According to MACE-MPA-0 (machine-learned potential), In$_{2}$Ga$_{3}$P$_{3}$TeSe$_{2}$ in No. 25 has a transverse speed of sound in a polycrystal of 2.229 km/s and an elastic Debye temperature of 250.1 K. At the GLLB-SC level, Mg$_{3}$NBi in No. 221 shows a computed band gap of 1.8 eV. According to GGA-PBEsol, In3GaTeS3 in Pm (+1% biaxial strain in the (001) plane) (remark: without LO-TO splitting) has a top optical phonon of 324 cm-1. According to GGA-PBEsol, niobyl arsenate in No. 85 (remark: doubtful) has a lattice thermal conductivity along the c axis at 300 K of 5.648 W/(m K). According to SevenNet-l3i5 (machine-learned potential), LuAgO in No. 129 has a shear modulus (Hill average) of 16.92 GPa, a Young's modulus (Hill average) of 47.55 GPa, an elastic constant C11 of 101.3 GPa, an elastic constant C12 of 91.06 GPa, an elastic constant C13 of 66.74 GPa and an elastic constant C33 of 105.2 GPa. At the DFT-LDA level, RbAgPo in No. 129 (remark: without LO-TO splitting) shows a top optical phonon of 107 cm-1. At the HSE level, Nb$_{4}$W$_{5}$ in No. 164 shows a lowest optical phonon at the zone centre (negative if imaginary) of 114.9 cm⁻¹. According to PBEsol+D3(BJ), Ba7CaO8 in P-6m2 has a hole mass (harmonic mean over directions) of 0.736 m_e. According to MGGAC, SiGeO$_{4}$ in No. 1 (at 4 GPa) has a computed smallest direct gap of 5.843 eV. According to r2SCAN+D3(BJ), arsenic(III) selenide in No. 166 (+3.6% biaxial strain in the (0001) plane) has an energy relative to the unstrained cell of 21.78 meV/atom and a mean in-plane stress, positive in tension of 4.056 GPa. According to r²SCAN, CoSnO$_{2}$ in No. 194 has an energy of formation of -1.1 eV/atom. At the PBE0 level, MgCd$_{2}$HgTe$_{4}$ in No. 6 (remark: without LO-TO splitting) shows a top optical phonon of 249 cm-1.